DFT results

wurtzite-stannite Cu$_2$HgSiSe$_4$, Te$_{Hg}$ center, site fraction 1/4 by DFT-LDA (remark: doubtful: the moment doesn't fit the electron count, so bands are partly filled on this k-mesh) => calculated HOMO-LUMO energy gap ΔE$_{HL}$ 0.000 eV